At the GW (G0W0@HSE06) level, Ge1 Si3 (R3m, #160) shows a calculated minimum direct band gap of 2.086 eV.
According to rev-vdW-DF2, CrAs2 (chromium diarsenide) (C2/m, #12) has a density of states N(E) averaged over approximately E_F ± 0.2 eV of 0.564 states/eV per atom.
According to PBEsol, Al5 P4 Sb1 (I-4, #82) has a frequency of the lowest Γ-point optical mode (negative values denote imaginary frequencies) of 111.3 1/cm, an average high-frequency dielectric constant of 9.310, a mean κ_lat (T = 300 K) of 24.64 W/m·K, a lattice thermal conductivity κ_⊥ (normal to c) at 300 K of 24.91 W/m·K, a lattice thermal conductivity parallel to c (300 K) of 24.08 W/m·K and a lattice thermal conductivity (κ_xx + κ_yy + κ_zz)/3 at 300 K with one isotope per element of 24.84 W/m·K.
At the BEEF-vdW level, Rb1 Se1 Tl1 (F-43m, #216) (on the lattice of CsRbSe) shows a calculated minimum direct band gap of 1.683 eV.